Computed values

Calculations on monoclinic Al6C3Te2S [C2] with r2SCAN yield a formation energy per atom of -0.31 eV per atom.

With PBEsol, we obtain for tetragonal HfTaSi [P4/nmm] an average volume per atom of 17.4 Å³ per atom.

With WC, we obtain for tetragonal ZrInZn2 [I-4m2] an electronic density of states near the Fermi level (within about 0.2 eV) of 0.765 states/eV per atom and a mean magnitude of the group velocity on the Fermi surface of 4.369 10⁵ m/s.

With r2SCAN, we obtain for BaMgSF2 [P4mm] a formation energy per atom of -3.18 eV per atom.

Calculations on trigonal ordered GaTe0.75Se0.25 [P3m1] (under 6 GPa) with r2SCAN+D3(BJ) yield a lowest zone-center optical phonon frequency (negative if imaginary) of 32.45 1/cm.

With PBEsol, we obtain for cubic ScMnRhPt [F-43m] an average volume per atom of 15.3 Å³ per atom.

With DD-RSH-CAM, we obtain for Sc6YGaO12 [R-3] a theoretical electronic band gap of 7.50 eV.

With AFQMC, we obtain for tetragonal CsRb2KS2 [P-4m2] a cohesive energy (E_coh) of 2.735 eV per atom.

Calculations on tetragonal In2GaAsSb2 [P-4m2] with PET-MAD-S 1.6 (machine-learned potential) yield a G_Hill of 24.63 GPa, an aggregate Young's modulus Y (VRH) of 63.15 GPa, an elastic stiffness coefficient c11 of 85.19 GPa, an elastic stiffness coefficient c12 of 20.95 GPa, an elastic stiffness coefficient c13 of 37.93 GPa and an elastic stiffness coefficient c33 of 70.75 GPa.

With r2SCAN, we obtain for half-Heusler HfCoBi [F-43m] a lowest zone-center optical phonon frequency (negative if imaginary) of 149.8 1/cm, a direction-averaged lattice contribution to the thermal conductivity at 300 K of 20.98 W/m-K and an orientation-averaged phonon thermal conductivity at 300 K for isotopically pure material of 21.09 W/m-K.

With AM05, we obtain for monoclinic TaVGe2Si2 [C2/m] an electronic density of states near the Fermi level (within about 0.2 eV) of 0.349 states/eV per atom.

With optB86b-vdW, we obtain for tetragonal MgWPd6 [P4/mmm] an average volume per atom of 15.0 Å³ per atom.